Calculated properties

At the LDA level, a neutral gallium vacancy (site 3 of 5) in Sc3ZrGa12 (No. 123) (32-atom cell, from the pure elements) (remark: doubtful: it includes the strain energy of another functional's geometry) shows a formation enthalpy of 0.96 eV. At the rev-vdW-DF2 level, a nanosheet of Ag2CrBr6 (No. 148) (1 layer) (remark: doubtful: the smearing may have much effect on the result) shows a total magnetic moment per atom of 0.24 μ_B/atom. At the HSE06@PBE level, a (0001)-oriented α-Ga2O3 surface (6.7 Å film) shows an ionization potential (IP) of 8.19 eV. According to AM05, bismuth at the tin position in La5Ir2Sn (No. 69) (1 in 4) (remark: doubtful: it includes the strain energy of another functional's geometry) has a ΔE_sub of -0.26 eV.